## CrLaS3 in Pnma, at 600 K
r²SCAN results
upper cut-off frequency enclosing 50% of the integrated spectral thermal conductivity κ(ω) for 100 nm grains: 76 1/cm
upper cut-off frequency enclosing 90% of the integrated spectral thermal conductivity κ(ω) for 100 nm grains: 188 1/cm

## LaVO4 in P4/nbm, at 600 K
r²SCAN results
upper cut-off frequency enclosing 50% of the integrated spectral thermal conductivity κ(ω) for 100 nm grains: 94 1/cm
upper cut-off frequency enclosing 90% of the integrated spectral thermal conductivity κ(ω) for 100 nm grains: 424 1/cm

## BeZnSe2 in I-42d, at 300 K
r²SCAN results
upper cut-off frequency enclosing 50% of the integrated spectral thermal conductivity κ(ω) for 100 nm grains: 70 1/cm
upper cut-off frequency enclosing 90% of the integrated spectral thermal conductivity κ(ω) for 100 nm grains: 174 1/cm

## Ga2O5P in P-1, at 600 K
r²SCAN results
upper cut-off frequency enclosing 50% of the integrated spectral thermal conductivity κ(ω) for 100 nm grains: 118 1/cm
upper cut-off frequency enclosing 90% of the integrated spectral thermal conductivity κ(ω) for 100 nm grains: 589 1/cm

## Ba2PCl in R-3m, at 300 K
r²SCAN+rVV10 results
upper cut-off frequency enclosing 50% of the integrated spectral thermal conductivity κ(ω) for 100 nm grains: 56 1/cm
upper cut-off frequency enclosing 90% of the integrated spectral thermal conductivity κ(ω) for 100 nm grains: 99 1/cm

## NiSrP2O7 in P2_1/c, at 300 K
r²SCAN+U results
upper cut-off frequency enclosing 50% of the integrated spectral thermal conductivity κ(ω) for 100 nm grains: 63 1/cm
upper cut-off frequency enclosing 90% of the integrated spectral thermal conductivity κ(ω) for 100 nm grains: 170 1/cm

## CuSrBaO3 in C2/m, at 600 K
r²SCAN results
upper cut-off frequency enclosing 50% of the integrated spectral thermal conductivity κ(ω) for 100 nm grains: 71 1/cm
upper cut-off frequency enclosing 90% of the integrated spectral thermal conductivity κ(ω) for 100 nm grains: 274 1/cm

## VMg2F6 in P4_2/mnm, at 300 K
r²SCAN+U results
upper cut-off frequency enclosing 50% of the integrated spectral thermal conductivity κ(ω) for 100 nm grains: 125 1/cm
upper cut-off frequency enclosing 90% of the integrated spectral thermal conductivity κ(ω) for 100 nm grains: 272 1/cm